First-principles data

TiNbV<sub>2</sub>N<sub>4</sub> [P4/mmm, no. 123], under biaxial strain of +2% in the (110) plane, other dimensions fixed by r2SCAN -> calculated E<sub>g</sub> 0.00 eV
ZrTa<sub>2</sub>Fe<sub>3</sub> [P4/mmm, no. 123], AFM, alternating (100) planes by BEEF-vdW -> calculated E<sub>g</sub> 0.00 eV
BaCaZn<sub>2</sub> [R3m, no. 160] by r2SCAN -> calculated E<sub>g</sub> 0.00 eV
Sn2ZrPbO6 [P4mm], at 7.5 GPa by MACE-MPA-0+D3(BJ) (machine-learned potential) -> V/N 13.7 Å³ per atom